AlBe2MnNb2 [Cmcm] was studied in r²SCAN, where its magnetic moment per atom equals 0.00 μ_B/atom.

Within r2SCAN+rVV10, CuNbSiSb [P1] is found to have a magnetic moment per atom of 0.00 μ_B/atom.

Fe2LiRbO4 [Pna21] was studied in r2SCAN+U, where its magnetic moment per atom equals 0.00 μ_B/atom.

half-Heusler MgCuSb [F-43m] was studied in GGA-PBEsol, where its magnetic moment per atom equals 0.00 μ_B/atom.

SnAuBO4 [P21/c] was studied in r2SCAN+rVV10, where its magnetic moment per atom equals 0.00 μ_B/atom.

Within r²SCAN, TaAgBa2O5 [R3] is found to have a magnetic moment per atom of 0.00 μ_B/atom.

Sn4Pd5CoHf4 [P-42m] was studied in GGA-PBEsol, where its magnetic moment per atom equals 0.00 μ_B/atom.

TcNb5O15 [Cc] was studied in r²SCAN, where its magnetic moment per atom equals 0.00 μ_B/atom.

Within r²SCAN, MnFe2IrB2 [I41md] (remark: the magnetic order is undecided) is found to have a magnetic moment per atom of 1.42 μ_B/atom.

ZrGa2AgO6 [P2/m] was studied in r²SCAN, where its magnetic moment per atom equals 0.00 μ_B/atom.

BiTeS4 [P1] was studied in r2SCAN+rVV10, where its magnetic moment per atom equals 0.00 μ_B/atom.

Within r²SCAN, Sr2Al2O5 [Pca21] is found to have a magnetic moment per atom of 0.00 μ_B/atom.